{"compound": "iron germanide Fe3Ge", "space_group": "Pm-3m", "system": "Ta substituting for Ge (Ta_Ge), 1 out of 8", "method": "PBEsol+DMFT", "largest long-lived d-shell local moment in the paramagnetic state [μ_B]": 1.795, "largest instantaneous d-electron local moment [μ_B]": 2.320}